Simulation summary

Crystal & Space group & System & Functional & Mean relative phonon linewidth at 300 K (BTE, r2SCAN) [%] \\
\hline
RbMgCO3F & P-62m & - & Boltzmann equation in r²SCAN & 37.57 \\
SnLiI3 & R-3 & temperature: 300 & Boltzmann equation in r²SCAN & 38.47 \\